bare AlN(10-10), surface Al atom (bonded to 3 N, and to O of the adsorbate; 0.1 Å above the adsorbate-free surface's top heavy atom) beside reacted EtOH (split into C2H5O (on Al) and H (on N)), coverage 1.08 per nm²
functional: HSE06 ΔSCF on r2SCAN+rVV10 geometries
remark: its lab check passed, but had no case like this; its calibration, in a metal, may not carry over; other products may be lower
Al 2p3/2 XPS peak position on a binding-energy scale zeroed at the adsorbate-free surface's vacuum level and calibrated with one measured line: 77.80 eV

lone Ag adatom on TiN(111) with F filling all the sites that the next N layer would occupy, unreacted adsorbed state
functional: r2SCAN+rVV10
remark: this method missed its lab check; an idealized termination
adatom binding energy E$_{b}$, free-atom reference (positive = bound): 0.21 eV

S_Si defect 2.6 Å beneath the Si-terminated MnP-type RhSi(011) surface, c > a > b cell setting
functional: rev-vdW-DF2
S height above the topmost atoms of the clean surface: -2.54 Å
shift of S from its lattice site: 0.05 Å
S–Rh nearest-neighbour distance: 2.33 Å
S–Si nearest-neighbour distance: 2.75 Å
atoms-in-molecules (AIM) charge of sulfur: -0.33 e
maximum displacement of the host atoms: 0.14 Å

tetragonal (P42/nmc) Hf0.5Zr0.5O2 with Y on 6.25% of the cation sites and compensating vacancies on 1.56% of the O sites, clamped to the polar phase's (111) plane at +2% biaxial strain, in its own lowest orientation, one quasi-random Hf15Zr15Y2O63 cell
functional: r2SCAN+rVV10
remark: the tetragonal cell is distorted, and is tetragonal only on average
mean Bader charge on Y atoms: 2.26 e
mean Bader charge on Hf atoms: 2.73 e
mean Bader charge on Zr atoms: 2.69 e
mean Bader charge on O atoms: -1.36 e

adsorbate-free Ru(0001), O atom (bonded to 3 Ru of the surface; one of 2 alike) of reacted O2 (split into 2 × O (on Ru)), at a coverage of 0.99/nm²
functional: PBEsol ΔSCF on r2SCAN+rVV10 geometries
remark: other products may be lower
O 1s BE (vs. E$_{F}$, one-point calibration to experiment): 530.49 eV

OH-terminated amorphous SiO$_{2}$ (4.1 OH nm⁻²), reaction [CH3O3S]* + HfCp(NMe2)3 → NMe2* + [CH3O3S]Hf(C5H5)(NMe2)2 (HfCp(NMe2)3 = (cyclopentadienyl)tris(dimethylamido)hafnium) at a full inhibitor layer of methanesulfonic acid (bound by MeSO3H + OH* → CH3SO3* + H2O; 3.4 per nm²), A = 1.45 nm², P = 10 Pa
functional: transition-state theory on HSE06-D3(BJ)//r2SCAN+rVV10
remark: not checked against measurements; an unconfirmed saddle; one patch of a glass that a learned potential made; the slab has a lower form; with estimated vibrations
Arrhenius E$_{a}$ of the reaction from the adsorbed state at 250 °C: 1.53 eV
log10 of the forward rate constant from the adsorbed state (s⁻¹) at 250 °C: -4.5
log10 of the back-reaction rate constant in s⁻¹ at 250 °C: -6.8
log10 of the fraction of impinging molecules that react at 250 °C: -16.6

amorphous InGaZnO4 of low density (5.53 g/cm³), O atom (bonded to 2 In, 1 Ga and 1 Zn at 1.89 to 2.26 Å), defect-free, quenched sample 7
functional: r2SCAN meta-GGA
remark: such values missed their lab check; a learned potential made the glass
C_Q(¹⁷O): -2.16 MHz
quadrupole asymmetry parameter η: 0.35

aqueous conversion of [Y(C6H4O2)(H2O)7]⁺ (capped square antiprismatic, singlet, ligand bound by 2 phenolic O) to [Y(C6H4O2)(H2O)6]⁺ (dodecahedral, singlet, ligand bound by 2 phenolic O), balanced by liquid water; ligand, in any protonation state: catecholate
functional: LC-ωPBE-D3(BJ)/SMD//B3LYP-D4 with no outer waters
remark: not checked against measurements
standard Gibbs free energy change at 25 °C: -24.8 kJ/mol

gas-phase reaction CH3CH2OH + Si(OCH3)(OSiH3)3 → Si(OH)(OSiH3)3 + CH3CH2OCH3, second reactant: a molecular model of a methoxy group; surface modeled: silica
functional: ωB97M-V//ωB97X-D3(BJ)
Eckart κ(T) for the highest transition state at T = 100 °C: 1.4
Eckart κ(T) for the highest transition state at T = 200 °C: 1.2
Eckart κ(T) for the highest transition state at T = 300 °C: 1.1
Eckart κ(T) for the highest transition state at T = 400 °C: 1.1

amorphous oxide of In and Ga in the atomic ratio 3:1, hydroxyl's H at interstitial H (charge +1)
functional: r2SCAN meta-GGA
remark: such values missed their lab check, which had only other elements; a learned potential made the glass; some sites aren't minima in HSE06; some sites include a lasting rearrangement of the glass
avg. absolute ²H QCC (C_Q, 16 sites): 0.232 MHz
²H C_Q magnitude (min. of 16 sites): 0.141 MHz
unsigned quadrupolar coupling C_Q of the ²H nucleus, greatest value among 16 sites: 0.288 MHz
spread (1 s.d.) in the absolute value of the nuclear quadrupole coupling constant C_Q of ²H among 16 sites: 0.040 MHz
absolute ²H quadrupole coupling constant C_Q, averaged over the 4 sites where the attached O is coordinated by 2 In and 1 Ga: 0.215 MHz
size of the quadrupole coupling C_Q of ²H (mean over the 9 sites where its O is bonded to 3 In): 0.230 MHz

GaAs(110), with one OH on each top Ga and one H on each top As, etch step *Ga + *AsH2 + HF(g) → *Ga-F + AsH3(g) (HF turning AsH2 into AsH3; once the site has reacted with 1 HF), cell area 1.35 nm²
functional: ωB97M-V//r2SCAN+rVV10
remark: not checked against measurements; a higher saddle may lie on the way; a lower path may exist; a surface atom is also pulled from its site; the saddle covers only a later part of the step; the saddle covers only part of the step; the surface is metastable, as it has a lower form
reverse activation energy from the adsorbed products: 0.35 eV

Hf(OiPr)4 adsorbed on Si(100)-(2×1), with one H on each dimer atom, coverage 0.42 × 10¹⁴ cm⁻², molecular state
functional: r2SCAN+rVV10
q$_{ads}$ (Bader, net): -0.03 e
shift in the local vacuum level above the surface upon adsorption: -0.32 eV

the aqueous cleavage of the Si-N bond of Si(NH2)3-NHSiF3 (a cluster model of silicon nitride) by HF with H3O⁺, 3 further explicit waters, etchant at 1 mol/L, its parts already together, associative path
functional: PBE0-D3(BJ)/SMD//B3LYP-D4
remark: this method missed its lab check
relative Gibbs energy of TS4 (Si-F bond forming, 25 °C, separated reactants = 0): -53.6 kJ/mol
ΔG of adduct intermediate IM4 with respect to the separate reactants at 25 °C: -156.9 kJ/mol
G(TS5) − G(separated reactants) at 25 °C for the step with 2 H transfers: -77.3 kJ/mol
free-energy difference at 25 °C (fifth intermediate, an adduct, minus separated reactants): -87.9 kJ/mol
free-energy change at 25 °C on going from the separated reactants to the sixth transition state (cleavage of the Si-N bond): -81.9 kJ/mol
Gibbs energy ΔG of the post-reactive complex relative to the reactants at infinite separation (25 °C): -174.3 kJ/mol

hydrogen impurity at the CSL Σ9 (114)[1$\bar{1}$0] symmetric tilt boundary in fcc iridium, 1 solute atom per 1.25 nm²
functional: DFT (PBEsol)
remark: the same calculation in r2SCAN missed its lab check
E$_{seg}$ at the most stable segregation site, relative to an interstitial site in bulk Ir (negative if bound): -0.76 eV

a free-standing (111) film of 4 cation layers cut from polar orthorhombic (Pca21) HfO2, polar axis c, 1×2 cell, with 1 × (O²⁻ added on the positive face and O²⁻ taken off on the negative face) per 90 Å² cell
functional: one-shot HSE06 on r2SCAN+rVV10 orbitals and geometries
remark: not checked against measurements; the k-mesh can miss a band edge
ionization potential of the positively poled surface: 7.97 eV
IP (P⁻ surface): 7.61 eV
electron affinity of the positive polar surface: 2.40 eV
P− surface electron affinity: 2.04 eV
calculated VBM–CBM gap (counting any surface states): 5.57 eV

dissociation of gaseous Mo(CO)₄(NH₃)⁻ into Mo(CO)₃(NH₃)⁻ and CO
functional: ωB97M-V//ωB97X-D3(BJ)
remark: not checked against measurements
0 K dissociation energy: 1.79 eV

the reaction (CH3)3CN* + O* → CH3C(CH2)(CH3)N* + OH* on W(110)
functional: RPBE//rev-vdW-DF2
remark: not checked against measurements
ΔE of reaction with adsorbates at infinite separation: 1.17 eV

Y-doped, O-deficient tetragonal HfO$_{2}$ (P42/nmc) with Y on 6.25% of cation sites and compensating vacancies on 1.56% of O sites, Hf$_{30}$Y$_{2}$O$_{63}$ SQS supercell, one configuration, matched to the polar phase's (001) plane at -2% biaxial strain, own lowest-energy orientation
functional: DFT (PBEsol)
remark: not checked against measurements
calculated VBM–CBM gap (counting any defect levels): 4.24 eV

trivanadium silicide (V$_{3}$Si) in Pm$\bar{3}$n, no. 223, Si randomly substituted for V, 6.2 defects per 100 lattice sites, i.e. 8% of the V sublattice
functional: r2SCAN on PBEsol geometries
approximate V share of the projected DOS at the Fermi level: 99 %
approximate Si share of the projected DOS at the Fermi level: 1 %

dissociation of adsorbed MoH into adsorbed Mo and H on Si-terminated Mo$_{3}$Si(110)
functional: RPBE//rev-vdW-DF2
remark: this method puts whole depositions too far uphill
ΔE of reaction with adsorbates at infinite separation: 0.35 eV

gaseous Zn(OtBu)⁺, cation of: (tert-butoxo)zinc
functional: ωB97M-V//ωB97X-D3(BJ)
remark: the ion is at best metastable
multiplicity of the most stable spin state: 1

2H-WS2 in P63/mmc, Ba on W's site
functional: DD-RSH-CAM
nearest-neighbour distance d$_{NN}$ of Ba (neighbour: S), charge 0: 2.64 Å
Ba displacement from the ideal lattice site, charge state 0: 0.76 Å
nearest-neighbour distance d$_{NN}$ of Ba (neighbour: S), charge -1: 2.66 Å
Ba displacement from the ideal lattice site, charge state -1: 0.59 Å
nearest-neighbour distance d$_{NN}$ of Ba (neighbour: S), charge -2: 2.75 Å
Ba displacement from the ideal lattice site, charge state -2: 0.02 Å

amorphous In-Ga-Zn oxide (In:Ga:Zn = 10:1:1), 6 Zn atoms, defect-free, quenched sample 4
functional: r2SCAN with semicore states
remark: such values missed their lab check; a learned potential made the glass
average absolute nuclear quadrupole coupling constant C_Q of ⁶⁷Zn across all sites: 20.5 MHz
average absolute ⁶⁷Zn NQCC (C_Q) across the 4 sites bonded to 4 O atoms: 20.3 MHz

O/Rh(100) with 0.9 O atoms nm⁻² adsorbed on the originally clean surface, cell area 1.15 nm²
functional: rev-vdW-DF2//r2SCAN+rVV10
remark: r2SCAN+rVV10 missed its lab check on level shifts
work function: 5.45 eV
modification-induced work function change, ΔΦ: 0.07 eV

amorphous SiOCN with 11% H (modelled as Si40O40N18C10H14), reaction Si-O + NH3 → Si-NH2 + H-O of one molecule with one Si-O bond, at one 1.63 Å bond picked as typical, with the attacked Si bonded to 1 O, 2 N and 1 C, and the leaving O to 2 Si at an angle of 114° to the bond
functional: PBE0-D3(BJ) on r2SCAN+rVV10 geometries
remark: barely checked against measurements; the glass is a bond-switching model; probably about 0.2 eV too low, to judge by coupled cluster on molecules
reaction barrier measured from the free molecule and the empty glass: 2.14 eV
activation energy relative to the molecule's lowest-energy state next to the bond: 2.88 eV

gaseous NbO(OH), name: hydroxooxoniobium
functional: ωB97M-V without VV10//ωB97X-D3(BJ)
μ: 2.73 D

LuNi$_{4}$Sn in F$\bar{4}$3m, no. 216, crystal structure from r2SCAN
functional: HSE06 hybrid DFT
⟨v$_{F}$⟩: 4.57 ×10⁵ m/s

Mo2N in I41/amd, free-standing 0.59 nm diameter [001] nanowire, 18 atoms per repeat, as Mo12N6
functional: RPBE on rescaled r2SCAN geometries
remark: not checked against measurements
E − E$_{bulk}$ per atom at 0 K: 1.071 eV per atom
surface excess energy based on nominal area at 0 K: 2.08 J m⁻²

gas-phase dissociative electron attachment e⁻ + SnMe2(OH) → SnMe2 + OH⁻
functional: ωB97M-V//ωB97X-D3(BJ)
remark: not checked against measurements
thermodynamic threshold (T = 0 K): 1.11 eV

β-silicon carbide, $\mathrm{Mo_{Si}}$, charge state 0, 2 unpaired spins
functional: PBEsol (partly with r2SCAN force constants) + T-matrix and Boltzmann transport
remark: the same calculation in r2SCAN missed its lab check; leaves out scattering by the defect's spin or reorientation; may not be converged in the phonon mesh; rough, as it's largely extrapolated to long waves; from a small supercell, whose images affect the defect strongly
κ$_{L}$ at room temperature with 1 × 10²¹ defects/cm³: 70.1 W/(m·K)

amorphous oxide of In and Zn in the atomic ratio 1:3, O atom (bonded to 1 In and 3 Zn; 3.37 Å from the defect) at interstitial H (charge -1; as H on metal; nearest metals Zn at 1.7 Å, Zn at 1.7 Å, Zn at 2.9 Å, In at 2.9 Å and Zn at 3.1 Å)
functional: r2SCAN meta-GGA
remark: not checked against measurements; a learned potential made the glass; usually not the lowest form at this charge; without the cell's charged background, about 0.2 eV higher per unit of positive charge; with the core hole its sign may differ
initial-state chemical shift of the O 1s binding energy from its mean in the defect-free film: 0.04 eV
initial-state contribution to the O 1s binding energy shift, referenced to the same atom with no defect present: 0.00 eV

polar orthorhombic (Pca21) HfO2 with Sr on 3.12% of the cation sites and compensating vacancies on 1.56% of the O sites, (111) film at -2% biaxial strain, one quasi-random Hf31SrO63 cell, uniform polarization reversal with the polar and spacer layers swapping roles
functional: r2SCAN+rVV10
remark: this method missed its lab check; real films switch at far lower fields
intrinsic coercive field for forward switching, from the steepest slope of the energy path: 13.4 MV/cm
backward intrinsic coercive field (maximum-slope estimate from the switching path): 9.3 MV/cm